DFT results

| compound | space group | functional | result |
|---|---|---|---|
| CsScP2Se3S4 | C2 | r2SCAN+rVV10 shifted to the HSE06 gap | long-wavelength index of refraction 2.29; electronic dielectric constant 5.23; optical constant n at 589 nm 2.43; optical anisotropy Δn in the long-wavelength limit 0.146; birefringence Δn at 589 nm 0.208; direct optical absorption onset E<sub>onset</sub> at 1 μm⁻¹ 2.95 eV |
| monoclinic CaMgSi | No. 11 | r2SCAN shifted to the HSE06 gap | long-wavelength index of refraction 3.99; electronic dielectric constant 15.9; optical constant n at 589 nm 5.42; optical anisotropy Δn in the long-wavelength limit 0.191; birefringence Δn at 589 nm 0.966; direct optical absorption onset E<sub>onset</sub> at 1 μm⁻¹ 1.05 eV |
| monoclinic Sr<sub>2</sub>MgWO<sub>6</sub> | No. 12 | r2SCAN shifted to the HSE06 gap | long-wavelength index of refraction 2.04; electronic dielectric constant 4.17; optical constant n at 589 nm 2.10; optical anisotropy Δn in the long-wavelength limit 0.008; birefringence Δn at 589 nm 0.008; Abbe number 27 |
| tetragonal K<sub>2</sub>PaUS<sub>6</sub> | No. 123 | r2SCAN+rVV10 shifted to the HSE06 gap | long-wavelength index of refraction 2.69; electronic dielectric constant 7.24; optical constant n at 589 nm 3.22; optical anisotropy Δn in the long-wavelength limit 0.001; birefringence Δn at 589 nm 0.080; direct optical absorption onset E<sub>onset</sub> at 1 μm⁻¹ 1.71 eV |
| rhombohedral Li<sub>7</sub>AmO<sub>6</sub> | No. 146 | r2SCAN shifted to the HSE06 gap | long-wavelength index of refraction 1.88; electronic dielectric constant 3.52; optical constant n at 589 nm 1.93; optical anisotropy Δn in the long-wavelength limit 0.088; birefringence Δn at 589 nm 0.108; Abbe number 19 |
| monoclinic AsSe<sub>2</sub> | No. 12 | r2SCAN+rVV10 shifted to the HSE06 gap | long-wavelength index of refraction 3.70; electronic dielectric constant 13.7; optical constant n at 589 nm 4.66; optical anisotropy Δn in the long-wavelength limit 1.096; birefringence Δn at 589 nm 1.894; direct optical absorption onset E<sub>onset</sub> at 1 μm⁻¹ 1.58 eV |
| VO(HPO4)·2H2O | P21/c | r2SCAN+U+rVV10 shifted to the HSE06 gap | long-wavelength index of refraction 1.71; electronic dielectric constant 2.91; optical constant n at 589 nm 1.73; optical anisotropy Δn in the long-wavelength limit 0.213; birefringence Δn at 589 nm 0.235; Abbe number 39 |
| monoclinic Tl<sub>3</sub>TbEr<sub>2</sub>Se<sub>6</sub> | No. 12 | r2SCAN+rVV10 shifted to the HSE06 gap | long-wavelength index of refraction 2.74; electronic dielectric constant 7.50; optical constant n at 589 nm 2.99; optical anisotropy Δn in the long-wavelength limit 0.102; birefringence Δn at 589 nm 0.132; direct optical absorption onset E<sub>onset</sub> at 1 μm⁻¹ 2.91 eV |
| monoclinic Cs<sub>3</sub>ScSe<sub>3</sub> | No. 12 | r2SCAN+rVV10 shifted to the HSE06 gap | long-wavelength index of refraction 1.96; electronic dielectric constant 3.82; optical constant n at 589 nm 2.04; optical anisotropy Δn in the long-wavelength limit 0.084; birefringence Δn at 589 nm 0.106; Abbe number 14 |
| Na2GaCrF8 | Cmmm | r2SCAN+U shifted to the HSE06 gap | long-wavelength index of refraction 1.43; electronic dielectric constant 2.05; optical constant n at 589 nm 1.44; optical anisotropy Δn in the long-wavelength limit 0.049; birefringence Δn at 589 nm 0.052; Abbe number 78 |
| CaLa2H8 | Immm | r2SCAN shifted to the HSE06 gap | long-wavelength index of refraction 2.40; electronic dielectric constant 5.78; optical constant n at 589 nm 2.61; optical anisotropy Δn in the long-wavelength limit 0.115; birefringence Δn at 589 nm 0.184; direct optical absorption onset E<sub>onset</sub> at 1 μm⁻¹ 2.84 eV |
| monoclinic Ba<sub>2</sub>CrNbS<sub>6</sub> | No. 12 | r2SCAN shifted to the HSE06 gap | long-wavelength index of refraction 3.16; electronic dielectric constant 9.98; optical constant n at 589 nm 4.18; optical anisotropy Δn in the long-wavelength limit 0.177; birefringence Δn at 589 nm 0.567; direct optical absorption onset E<sub>onset</sub> at 1 μm⁻¹ 1.41 eV |
| rhombohedral Sr<sub>3</sub>SeF<sub>3</sub> | No. 148 | r2SCAN shifted to the HSE06 gap | long-wavelength index of refraction 2.13; electronic dielectric constant 4.55; optical constant n at 589 nm 1.82; optical anisotropy Δn in the long-wavelength limit 0.228; birefringence Δn at 589 nm 1.564; direct optical absorption onset E<sub>onset</sub> at 1 μm⁻¹ 1.59 eV |
| C10H18AgN3O6 | P-1 | r2SCAN+rVV10 shifted to the HSE06 gap | long-wavelength index of refraction 1.82; electronic dielectric constant 3.30; optical constant n at 589 nm 2.30; optical anisotropy Δn in the long-wavelength limit 0.428; birefringence Δn at 589 nm 1.289; direct optical absorption onset E<sub>onset</sub> at 1 μm⁻¹ 2.02 eV |
| monoclinic C<sub>5</sub>H<sub>4</sub>Br<sub>2</sub>CuN | No. 14 | r2SCAN+rVV10 shifted to the HSE06 gap | long-wavelength index of refraction 1.91; electronic dielectric constant 3.66; optical constant n at 589 nm 1.98; optical anisotropy Δn in the long-wavelength limit 0.267; birefringence Δn at 589 nm 0.311; Abbe number 15 |
| orthorhombic ordered Hg<sub>0.5</sub>Zn<sub>0.5</sub>Te | No. 33 | r2SCAN+rVV10 shifted to the HSE06 gap | long-wavelength index of refraction 3.00; electronic dielectric constant 9.02; optical constant n at 589 nm 3.35; optical anisotropy Δn in the long-wavelength limit 0.040; birefringence Δn at 589 nm 0.068; direct optical absorption onset E<sub>onset</sub> at 1 μm⁻¹ 1.16 eV |
| Br₆DyKMg | P3̄1c, no. 163 | r2SCAN+rVV10 shifted to the HSE06 gap | long-wavelength index of refraction 1.76; electronic dielectric constant 3.11; optical constant n at 589 nm 1.80; optical anisotropy Δn in the long-wavelength limit 0.019; birefringence Δn at 589 nm 0.022; Abbe number 33 |
| monoclinic KCaTiCl<sub>6</sub> | No. 15 | r2SCAN+U+rVV10 shifted to the HSE06 gap | long-wavelength index of refraction 1.69; electronic dielectric constant 2.86; optical constant n at 589 nm 1.72; optical anisotropy Δn in the long-wavelength limit 0.027; birefringence Δn at 589 nm 0.032; Abbe number 29 |
| trigonal W<sub>2</sub>MoSe<sub>2</sub>S<sub>4</sub> | No. 156 | r2SCAN+rVV10 shifted to the HSE06 gap | long-wavelength index of refraction 3.36; electronic dielectric constant 11.3; optical constant n at 589 nm 4.29; optical anisotropy Δn in the long-wavelength limit 0.748; birefringence Δn at 589 nm 1.735; direct optical absorption onset E<sub>onset</sub> at 1 μm⁻¹ 2.07 eV |
| KZn₂(HPO₄)(PO₄) | P-1 | r2SCAN shifted to the HSE06 gap | long-wavelength index of refraction 1.53; electronic dielectric constant 2.34; optical constant n at 589 nm 1.54; optical anisotropy Δn in the long-wavelength limit 0.022; birefringence Δn at 589 nm 0.022; Abbe number 74 |
| PbCdI4 | C2/m | r2SCAN shifted to the HSE06 gap + spin-orbit coupling | long-wavelength index of refraction 2.41; electronic dielectric constant 5.82; optical constant n at 589 nm 2.64; optical anisotropy Δn in the long-wavelength limit 0.107; birefringence Δn at 589 nm 0.152; direct optical absorption onset E<sub>onset</sub> at 1 μm⁻¹ 2.73 eV |
| tetragonal Cu<sub>2</sub>CrSe<sub>4</sub> | No. 121 | r2SCAN+rVV10 shifted to the HSE06 gap | long-wavelength index of refraction 3.39; electronic dielectric constant 11.5; optical constant n at 589 nm 3.49; optical anisotropy Δn in the long-wavelength limit 0.236; birefringence Δn at 589 nm 0.626; direct optical absorption onset E<sub>onset</sub> at 1 μm⁻¹ 1.16 eV |
| orthorhombic MnSe<sub>2</sub>O<sub>5</sub> | No. 60 | r2SCAN+U shifted to the HSE06 gap | long-wavelength index of refraction 1.94; electronic dielectric constant 3.75; optical constant n at 589 nm 1.99; optical anisotropy Δn in the long-wavelength limit 0.103; birefringence Δn at 589 nm 0.108; Abbe number 25 |
| NaLiAl2Te4 | I-4 | r2SCAN+rVV10 shifted to the HSE06 gap | long-wavelength index of refraction 2.35; electronic dielectric constant 5.54; optical constant n at 589 nm 2.51; optical anisotropy Δn in the long-wavelength limit 0.026; birefringence Δn at 589 nm 0.017; Abbe number 11 |
| rhombohedral RbTlAg<sub>2</sub>Cl<sub>6</sub> | No. 146 | r2SCAN+rVV10 shifted to the HSE06 gap | long-wavelength index of refraction 1.98; electronic dielectric constant 3.91; optical constant n at 589 nm 2.19; optical anisotropy Δn in the long-wavelength limit 0.003; birefringence Δn at 589 nm 0.005; direct optical absorption onset E<sub>onset</sub> at 1 μm⁻¹ 2.04 eV |
| rhombohedral K<sub>2</sub>TlLaBr<sub>6</sub> | No. 146 | r2SCAN shifted to the HSE06 gap + spin-orbit coupling | long-wavelength index of refraction 1.75; electronic dielectric constant 3.07; optical constant n at 589 nm 1.79; optical anisotropy Δn in the long-wavelength limit 0.017; birefringence Δn at 589 nm 0.019; Abbe number 26 |
| C20H24N4O8 | P-1 | r2SCAN+rVV10 shifted to the HSE06 gap | long-wavelength index of refraction 1.73; electronic dielectric constant 3.01; optical constant n at 589 nm 1.78; optical anisotropy Δn in the long-wavelength limit 0.371; birefringence Δn at 589 nm 0.427; Abbe number 19 |
| C10H15N3O5 | P21 | r2SCAN+rVV10 shifted to the HSE06 gap | long-wavelength index of refraction 1.67; electronic dielectric constant 2.80; optical constant n at 589 nm 1.70; optical anisotropy Δn in the long-wavelength limit 0.239; birefringence Δn at 589 nm 0.273; Abbe number 32 |
| rhombohedral C<sub>9</sub>H<sub>27</sub>Si<sub>3</sub>Sn | No. 155 | r2SCAN+rVV10 shifted to the HSE06 gap | long-wavelength index of refraction 1.66; electronic dielectric constant 2.75; optical constant n at 589 nm 1.70; optical anisotropy Δn in the long-wavelength limit 0.026; birefringence Δn at 589 nm 0.036; Abbe number 23 |
| Cs6ZnS4 | P63mc | r2SCAN+rVV10 shifted to the HSE06 gap | long-wavelength index of refraction 1.99; electronic dielectric constant 3.96; optical constant n at 589 nm 2.09; optical anisotropy Δn in the long-wavelength limit 0.007; birefringence Δn at 589 nm 0.010; direct optical absorption onset E<sub>onset</sub> at 1 μm⁻¹ 2.85 eV |
| monoclinic SrGeSe<sub>3</sub> | No. 12 | r2SCAN+rVV10 shifted to the HSE06 gap | long-wavelength index of refraction 2.56; electronic dielectric constant 6.55; optical constant n at 589 nm 2.85; optical anisotropy Δn in the long-wavelength limit 0.271; birefringence Δn at 589 nm 0.371; direct optical absorption onset E<sub>onset</sub> at 1 μm⁻¹ 2.39 eV |
| monoclinic YMo<sub>2</sub>SbO<sub>9</sub> | No. 15 | r2SCAN shifted to the HSE06 gap | long-wavelength index of refraction 2.04; electronic dielectric constant 4.16; optical constant n at 589 nm 2.10; optical anisotropy Δn in the long-wavelength limit 0.034; birefringence Δn at 589 nm 0.040; Abbe number 24 |